Formula  Space group  Case  Theory  Remark  Result
tetragonal Zn2TiO4  -  zinc-site aluminum, on the 4a site, fractional coordinates 0, 0.24, 0  r²SCAN with HSE06 band edges  further charges may be stable  emission width at 300 K (hole capture at charge 0) 0.58 eV
TiO2-II  -  oxygen-site carbon  r²SCAN with HSE06 band edges  further charges may be stable  emission width at 300 K (hole capture at charge -2) 0.57 eV
SiSe2  P21/c  interstitial Se  r²SCAN+rVV10 with HSE06 band edges  further charges may be stable  emission width at 300 K (electron capture at charge +1) 0.26 eV
MgMoTeO6  P21212  Mo on Te's site  r²SCAN+rVV10 with HSE06 band edges  further charges may be stable  emission width at 300 K (electron capture at charge +2) 0.67 eV